{"compound": "geikielite (MgTiO₃)", "system": "under biaxial strain of +1% in the (0001) plane", "method": "PBE", "strain perpendicular to the (0001) plane [%]": -0.623}
{"compound": "CuPt-ordered InGaAs2", "space_group": "R3m", "system": "-0.5% biaxial strain in the (0001) plane", "method": "PBEsol", "strain perpendicular to the (0001) plane [%]": 0.292}
{"compound": "CSi₅", "space_group": "No. 187", "system": "under biaxial strain of -0.5% in the (0001) plane", "method": "r²SCAN", "strain perpendicular to the (0001) plane [%]": 0.158}
{"compound": "CdCl2-type NiCl₂", "system": "under biaxial strain of -2% in the (0001) plane", "method": "r2SCAN+rVV10", "strain perpendicular to the (0001) plane [%]": 1.305}
{"compound": "In₄PAs₃", "space_group": "No. 160", "system": "under biaxial strain of +1.5% in the (0001) plane", "method": "PBEsol", "strain perpendicular to the (0001) plane [%]": -0.921}
{"compound": "HfW3C2", "space_group": "P63/mmc", "system": "+1% biaxial strain in the (0001) plane", "method": "PBEsol", "strain perpendicular to the (0001) plane [%]": -0.939}
{"compound": "VNbS4", "space_group": "P-6m2", "system": "-2.4% biaxial strain in the (0001) plane", "method": "rVV10", "strain perpendicular to the (0001) plane [%]": 1.168}
{"compound": "Ga₅P₃As₂", "space_group": "No. 160", "system": "under biaxial strain of -0.75% in the (0001) plane", "method": "PBE", "strain perpendicular to the (0001) plane [%]": 0.318}
{"compound": "Ti₃O", "space_group": "No. 149", "system": "under biaxial strain of +2% in the (0001) plane", "method": "PBEsol", "strain perpendicular to the (0001) plane [%]": -1.109}
{"compound": "2H-SnS2", "space_group": "P-3m1", "system": "+2% biaxial strain in the (0001) plane", "method": "PBE+D3(BJ)", "strain perpendicular to the (0001) plane [%]": -1.962}
{"compound": "C14 Laves phase TiFe2", "space_group": "P63/mmc", "system": "-3% biaxial strain in the (0001) plane", "method": "PBEsol", "strain perpendicular to the (0001) plane [%]": 2.663}
{"compound": "Ta2W3C2N3", "space_group": "P3m1", "system": "-0.5% biaxial strain in the (0001) plane", "method": "PBEsol", "strain perpendicular to the (0001) plane [%]": 0.222}
{"compound": "La₂ScAlO₆", "space_group": "No. 148", "system": "under biaxial strain of -0.8% in the (0001) plane", "method": "PBE", "strain perpendicular to the (0001) plane [%]": 0.543}
{"compound": "dhcp Pd", "system": "under biaxial strain of +1% in the (0001) plane", "method": "PBE", "strain perpendicular to the (0001) plane [%]": -0.985}
{"compound": "VCrMo₂N₄", "space_group": "No. 164", "system": "under biaxial strain of -1.2% in the (0001) plane", "method": "PBE", "remark": "doubtful", "strain perpendicular to the (0001) plane [%]": 0.613}
{"compound": "Zn₂SnSiO₆", "space_group": "No. 146", "system": "under biaxial strain of +0.8% in the (0001) plane", "method": "PBEsol", "strain perpendicular to the (0001) plane [%]": -0.562}
{"compound": "Ge2C3", "space_group": "R3m", "system": "-1.5% biaxial strain in the (0001) plane", "method": "r2SCAN+rVV10", "strain perpendicular to the (0001) plane [%]": -0.086}
{"compound": "CoIr₂", "space_group": "No. 164", "system": "under biaxial strain of +2% in the (0001) plane", "method": "PBEsol", "strain perpendicular to the (0001) plane [%]": -1.004}
{"compound": "W2SSe3", "space_group": "P3m1", "system": "-3.6% biaxial strain in the (0001) plane", "method": "rev-vdW-DF2", "strain perpendicular to the (0001) plane [%]": 1.663}
{"compound": "TaMo₃S₄Se₄", "space_group": "No. 156", "system": "under biaxial strain of +2% in the (0001) plane", "method": "rev-vdW-DF2", "strain perpendicular to the (0001) plane [%]": -0.775}
{"compound": "VAsCl", "space_group": "No. 156", "system": "under biaxial strain of +3% in the (0001) plane", "method": "PBE+D3(BJ)", "strain perpendicular to the (0001) plane [%]": -1.907}
{"compound": "MoSTe", "space_group": "No. 160", "system": "under biaxial strain of +1.2% in the (0001) plane", "method": "PBE+D3(BJ)", "strain perpendicular to the (0001) plane [%]": -0.711}
{"compound": "Hf₅Al₂C₃", "space_group": "No. 166", "system": "under biaxial strain of -1.2% in the (0001) plane", "method": "PBE", "strain perpendicular to the (0001) plane [%]": 0.620}
{"compound": "ScAlO3", "space_group": "R3c", "system": "-0.8% biaxial strain in the (0001) plane", "method": "PBEsol", "strain perpendicular to the (0001) plane [%]": 0.640}
{"compound": "HfSiC2", "space_group": "P63mc", "system": "+1.6% biaxial strain in the (0001) plane", "method": "PBE", "strain perpendicular to the (0001) plane [%]": -0.836}
{"compound": "Zn₄SSe₂Te", "space_group": "No. 156", "system": "under biaxial strain of +0.8% in the (0001) plane", "method": "r²SCAN", "strain perpendicular to the (0001) plane [%]": -0.449}
{"compound": "RbLaF4", "space_group": "R-3m", "system": "+0.8% biaxial strain in the (0001) plane", "method": "LDA", "strain perpendicular to the (0001) plane [%]": -0.739}
{"compound": "Ta₄WVC₆", "space_group": "No. 156", "system": "under biaxial strain of -3.6% in the (0001) plane", "method": "PBE", "strain perpendicular to the (0001) plane [%]": 2.984}
{"compound": "Bi₃Sb", "space_group": "No. 160", "system": "under biaxial strain of +1.5% in the (0001) plane", "method": "PBEsol", "strain perpendicular to the (0001) plane [%]": -1.741}
{"compound": "MoCo", "space_group": "No. 166", "system": "under biaxial strain of -1.5% in the (0001) plane", "method": "PBE", "strain perpendicular to the (0001) plane [%]": 0.767}
{"compound": "Cu₄In₃GaO₈", "space_group": "No. 164", "system": "under biaxial strain of -0.75% in the (0001) plane", "method": "PBEsol", "strain perpendicular to the (0001) plane [%]": 0.447}
{"compound": "Pb₅Ge₁₁", "space_group": "No. 156", "system": "under biaxial strain of +1% in the (0001) plane", "method": "r²SCAN", "strain perpendicular to the (0001) plane [%]": -0.437}